{"formula": "TaMnB4", "sg": "R3m", "case": "neutral Ta-on-Mn antisite defect, +1% biaxial strain in the (0001) plane, 24-atom supercell", "xc": "PBEsol", "density of states within about 0.4 eV of the Fermi level [states/eV per atom]": 0.337, "spin polarisation near the Fermi level [%]": 18.87, "net spin moment of the cell [μB]": 3.411, "largest spin moment on one atom [μB]": 1.195}
{"formula": "Ge2SbGaTe5", "sg": "P3m1", "case": "neutral Ge monovacancy (site 1 of 2), 36-atom host supercell", "xc": "LDA", "remark": "doubtful", "density of states within about 0.4 eV of the Fermi level [states/eV per atom]": 0.422}
{"formula": "Ti8N5", "sg": "P-4m2", "case": "F substitutional on N (site 2 of 4), 1 in every 10 substituted", "xc": "PBEsol", "density of states within about 0.4 eV of the Fermi level [states/eV per atom]": 0.607}
{"formula": "BaCaAl2Ga6", "sg": "C222", "xc": "LDA", "density of states within about 0.4 eV of the Fermi level [states/eV per atom]": 0.287}
{"formula": "AuIn4", "sg": "I4/mmm", "case": "neutral Au vacancy, 25-atom cell", "xc": "r2SCAN", "density of states within about 0.4 eV of the Fermi level [states/eV per atom]": 0.393}
{"formula": "TaV4WC6", "sg": "P-6", "xc": "AM05", "density of states within about 0.4 eV of the Fermi level [states/eV per atom]": 0.840}
{"formula": "SnSi5", "sg": "P-3m1", "case": "P substituting for Si (site 3 of 5), 2.5% P", "xc": "r2SCAN", "density of states within about 0.4 eV of the Fermi level [states/eV per atom]": 0.102}
{"formula": "HfTa2C3", "sg": "I4/mmm", "case": "B substitutional on C (next to 4 Hf and 2 Ta), 1 in every 15 substituted", "xc": "PBEsol", "density of states within about 0.4 eV of the Fermi level [states/eV per atom]": 0.294}
{"formula": "In2AlP3", "sg": "P-3m1", "case": "neutral P monovacancy (next to 3 Al and 3 In), 24-atom host supercell", "xc": "vdW-DF-cx", "density of states within about 0.4 eV of the Fermi level [states/eV per atom]": 0.307}
{"formula": "Ti2CN", "sg": "I41/amd", "case": "As substituting for N, 1 in 8", "xc": "LAK", "density of states within about 0.4 eV of the Fermi level [states/eV per atom]": 0.298}
{"formula": "Ta3Hf2MnSb2", "sg": "Pm", "xc": "vdW-DF", "density of states within about 0.4 eV of the Fermi level [states/eV per atom]": 0.752, "spin polarisation near the Fermi level [%]": -9.72, "largest spin moment on one atom [μB]": 2.014}
{"formula": "Hf2TiN3", "sg": "C2/m", "case": "neutral Hf-on-Ti antisite, 36-atom cell", "xc": "PBE", "density of states within about 0.4 eV of the Fermi level [states/eV per atom]": 0.352}
{"formula": "TaNb4N5", "sg": "P-6m2", "case": "neutral N vacancy (site 2 of 3), 40-atom cell", "xc": "rev-vdW-DF2", "density of states within about 0.4 eV of the Fermi level [states/eV per atom]": 0.246}
{"formula": "MoSn3O8", "sg": "Cmmm", "case": "P substitutional on O (site 1 of 3), 12.5% P-doped", "xc": "PBEsol", "density of states within about 0.4 eV of the Fermi level [states/eV per atom]": 0.164}
{"formula": "IrCuAl2", "sg": "P4/mmm", "case": "Zn substitutional on Al, 6.25% Zn-doped", "xc": "PBEsol", "density of states within about 0.4 eV of the Fermi level [states/eV per atom]": 0.269}
{"formula": "MnFe2NiB2", "sg": "Fmm2", "case": "Co substitutional on Mn, 1 in every 6 substituted", "xc": "r2SCAN", "density of states within about 0.4 eV of the Fermi level [states/eV per atom]": 0.505, "spin polarisation near the Fermi level [%]": -16.64, "net spin moment of the cell [μB]": 42.74, "largest spin moment on one atom [μB]": 2.624}